DFT results

r²SCAN gives a two-dimensional structure of SnPtS4 (+3% uniaxial strain along a shortest lattice vector) an E_vac − E_VBM of 6.5 eV. r²SCAN+D4 gives a two-dimensional structure of AlIn4GaS6 (on the lattice of AlIn4GaSe6) (remark: doubtful) an E_vac − E_VBM of 6.2 eV. GGA-PBE gives a two-dimensional structure of Hf3S4Se2 (-0.75% biaxial strain in its plane) an E_vac − E_VBM of 5.9 eV. GGA-PBEsol gives a two-dimensional structure of ZnO an E_vac − E_VBM of 4.8 eV. r²SCAN+D3(BJ) predicts that a two-dimensional structure of In6Se5S (+2% uniaxial strain along a shortest lattice vector, other dimensions held) has an E_vac − E_VBM of 6.2 eV. GGA-PBE gives a sheet of InGaTe2 (remark: doubtful) an E_vac − E_VBM of 5.4 eV. MS2 predicts that a two-dimensional structure of W2Mo2S5Se3 (remark: doubtful) has an E_vac − E_VBM of 5.5 eV. GGA-PBE gives a two-dimensional structure of MoSSe (remark: doubtful) an E_vac − E_VBM of 6.0 eV. r²SCAN+D3(BJ) predicts that a sheet of ScAsSe2Te (remark: doubtful) has an E_vac − E_VBM of 4.7 eV. GGA-PBEsol gives a two-dimensional structure of Bi2Se3 an E_vac − E_VBM of 5.9 eV. HSE gives a two-dimensional structure of HfPtSSe3 (remark: doubtful) an E_vac − E_VBM of 6.0 eV. HSE06@PBE predicts that a two-dimensional structure of BiSb5Te9 (+2% uniaxial strain along a shortest lattice vector) has an E_vac − E_VBM of 5.3 eV. HSE06@PBE predicts that a sheet of GaS (-3% biaxial strain in its plane) has an E_vac − E_VBM of 7.0 eV. HSE06@PBE gives a two-dimensional structure of HfSn3Se6S2 an E_vac − E_VBM of 6.6 eV. WC predicts that a sheet of GaSnSbS4 (remark: doubtful) has an E_vac − E_VBM of 5.2 eV. revPBE+D3(BJ) gives a two-dimensional structure of In2GaAlSe6 (+6% biaxial strain in its plane) an E_vac − E_VBM of 5.8 eV. RPBE predicts that a two-dimensional structure of NaSbSeTe (-2.4% uniaxial strain along a shortest lattice vector) has an E_vac − E_VBM of 4.7 eV. GGA-PBEsol gives a two-dimensional structure of CdBr2 an E_vac − E_VBM of 7.2 eV. HSE06@PBE gives a two-dimensional structure of SnGeBi4Te8 (+1.2% biaxial strain in its plane) an E_vac − E_VBM of 5.2 eV. HSE gives a two-dimensional structure of SnGeTe2 (+1% biaxial strain in its plane) (remark: doubtful) an E_vac − E_VBM of 4.2 eV. RPBE+SOC gives a sheet of GeGaSbTe4 (+3.6% biaxial strain in its plane) (remark: doubtful) an E_vac − E_VBM of 5.1 eV. revPBE predicts that a two-dimensional structure of GeSb2Te4 (remark: doubtful) has an E_vac − E_VBM of 5.1 eV. GGA-PBEsol predicts that a sheet of MgO has an E_vac − E_VBM of 5.0 eV. GGA-PBEsol gives a two-dimensional structure of Ga2Sb2S3Te3 (on the lattice of Sc2Sb2S3Te3) (remark: doubtful) an E_vac − E_VBM of 5.0 eV.